Crystal; Space group; System; Functional; Remark; Result
ErVS4; I4_1/amd; -; SevenNet-l3i5 (machine-learned potential); -; B0 64 GPa
K4Sn2Ge2As2SbP; Cm; m/n superlattice, m = 1, n = 1; PBEsol; doubtful: the gap is so narrow that the bands may be inverted; hole effective mass (harmonic mean over directions) 0.242 m_e
SrAgAu4; P-6m2; -; LDA; -; average DOS within approximately ±0.4 eV of the Fermi level 0.363 states/eV per atom
Y3PSbAs; P4/mmm; m/n superlattice, m = 1, n = 1; MN12-SX; doubtful: the k-mesh, or the interpolation on it, may be too coarse; average DOS within approximately ±0.4 eV of the Fermi level 0.053 states/eV per atom
HgGeBiSb; I2_12_12_1; m/n superlattice, m = 1, n = 1; SevenNet-l3i5 (machine-learned potential); -; "G_VRH 6.97 GPa; E_VRH 19.72 GPa; highest Γ-point phonon frequency of the simulation cell 164.6 cm-1; isotropic Poisson ratio (VRH) 0.414; polycrystalline longitudinal sound velocity 2.570 km/s; speed of sound (shear waves, polycrystal) 0.982 km/s"
Fe2Co4AlGa; P4/mmm; m/n superlattice, m = 1, n = 1; MACE-MPA-0 (machine-learned potential); -; E_f -0.29 eV per atom
Ti2In; Cmcm; -; TM; -; average DOS within approximately ±0.4 eV of the Fermi level 1.035 states/eV per atom
Ta2NbMo3; C2/m; -; PET-MAD-S 1.6 (machine-learned potential); -; B0 159 GPa